{"formula": "ordered CdSe0.25S0.75", "sg": "P-43m", "xc": "Stillinger-Weber (force field)", "volume per atom [Å^3/atom]": 25.5}
{"formula": "ordered InP0.75As0.25", "sg": "Amm2", "xc": "DFT (PBE)", "average electron effective mass [mₑ]": 0.05}
{"formula": "Ca2SrP2O8", "sg": "R-3m", "case": "+2.4% uniaxial strain along [0001]", "xc": "PBEsol+D3(BJ)", "strain energy per atom [meV per atom]": 4.227, "axial stress under uniaxial loading (tensile positive) [GPa]": 4.836}
{"formula": "CsSnCl2Br perovskite", "sg": "P4/mmm", "case": "+3% biaxial strain in the (001) plane", "xc": "DFT (PBEsol)", "volume per atom [Å^3/atom]": 37.3}
{"formula": "hexagonal lanthanum oxide", "sg": "P-3m1", "case": "+3% biaxial strain in the (0001) plane, other dimensions held", "experimental value": "La2O3 (C-form, Ia-3): optical gap = 5.6 eV (film, onset of strong absorption, UV absorption edge)", "xc": "DFT (PBEsol)", "computed lowest direct bandgap [eV]": 3.888}
{"formula": "Eu2Pd5AlSi4", "sg": "Pmmm", "xc": "PBE+U", "formation energy [eV per atom]": -0.65}
{"formula": "C1b MnPtSb", "xc": "DFT (PBE)", "lowest q = 0 optical phonon frequency ν_opt (minus sign if imaginary) [cm-1]": 159.7}
{"formula": "MgPbGe2N4", "sg": "Cm", "case": "at 4 GPa", "xc": "DFT (PBE)", "maximum first-shell N–neighbour separation r_max [Å]": 2.105, "ΔV/V_0 [%]": -4.115}
{"formula": "CdYPd", "sg": "P-62m", "xc": "DFT (PBEsol)", "mean density of states in a window of roughly ±0.2 eV centred on E_F [states/eV per atom]": 0.735, "VRH shear modulus G [GPa]": 24.31, "Young's modulus (Voigt–Reuss–Hill average) [GPa]": 67.11, "elastic stiffness coefficient c11 [GPa]": 130.6, "elastic stiffness coefficient c12 [GPa]": 77.11, "elastic stiffness coefficient c13 [GPa]": 84.52}
{"formula": "AuCuCoSn", "sg": "P3m1", "xc": "vdW-DF-C09", "volume per atom [Å^3/atom]": 16.6}
{"formula": "PbCdTe2", "sg": "R-3m", "case": "-0.75% biaxial strain in the (0001) plane", "xc": "DFT (PBEsol)", "strain energy per atom [meV per atom]": 0.823, "⟨σ_∥⟩ (tension positive) [GPa]": -0.509}
{"formula": "Sc2MnAlO6", "sg": "P4/mmm", "case": "at 8 GPa", "xc": "HSE06 hybrid DFT", "net magnetic moment μ [Bohr magnetons per atom]": 0.33}
{"formula": "lithium aluminum disulfide", "sg": "P3m1", "xc": "GW (G0W0 from PBE)", "computed energy band gap [eV]": 3.29}
{"formula": "Al2O3", "sg": "Pna21", "case": "-1% biaxial strain in the (001) plane", "xc": "r2SCAN meta-GGA", "harmonic average of the effective mass of holes over crystal directions [mₑ]": 3.086, "strain energy per atom [meV per atom]": 2.664, "⟨σ_∥⟩ (tension positive) [GPa]": -4.804}
{"formula": "Re3Mn3Pt2", "sg": "P-6m2", "xc": "PET-OMat-S (machine-learned potential)", "elastic stiffness coefficient c44 [GPa]": 126.7}
{"formula": "Zr2Ag", "sg": "I4/mmm", "case": "+2% uniaxial strain along [100]", "xc": "DFT (PBEsol)", "mean density of states in a window of roughly ±0.2 eV centred on E_F [states/eV per atom]": 0.587, "⟨v_F⟩ [10⁵ m/s]": 4.060}
{"formula": "AlB2As3", "sg": "P-3m1", "case": "at 4.5 GPa", "xc": "r2SCAN meta-GGA", "computed energy band gap [eV]": 0.00}
{"formula": "WTaS3Te", "sg": "P3m1", "case": "on the lattice of WReS3Te", "xc": "PBE+D3(BJ)", "computed energy band gap [eV]": 0.00}
{"formula": "Hf5S6Se2Te2", "sg": "Cm", "case": "+1% uniaxial strain along [100]", "xc": "optB88-vdW", "remark": "doubtful", "mean density of states in a window of roughly ±0.4 eV centred on E_F [states/eV per atom]": 0.117}
{"formula": "L12 NbRu3", "sg": "Pm-3m", "xc": "PBE+D3(BJ)", "mean density of states in a window of roughly ±0.2 eV centred on E_F [states/eV per atom]": 1.099, "⟨v_F⟩ [10⁵ m/s]": 4.951}
{"formula": "WTiSe3Te", "case": "2D sheet", "xc": "DFT (PBE)", "mean density of states in a window of roughly ±0.2 eV centred on E_F [states/eV per atom]": 0.554}
{"formula": "Be12Ta", "sg": "I4/mmm", "case": "+4.5% biaxial strain in the (100) plane", "xc": "CHGNet 0.3.0 (machine-learned potential)", "volume per atom [Å^3/atom]": 9.2}
{"formula": "GaB3N2As2", "sg": "P3m1", "case": "on the lattice of GaB3N2P2", "xc": "DFT (PBE)", "mean density of states in a window of roughly ±0.2 eV centred on E_F [states/eV per atom]": 0.051}
{"formula": "PdNi7Si8", "sg": "Pm", "case": "+1% biaxial strain in the (010) plane", "xc": "DFT (PBE)", "lattice parameter a [Å]": 5.754, "lattice parameter b [Å]": 3.299, "lattice constant c [Å]": 10.64, "theoretical density [g/cm3]": 6.099, "average nearest-neighbor distance ⟨d_NN⟩ [Å]": 2.309, "shortest bond length from Si to its first coordination sphere [Å]": 2.261}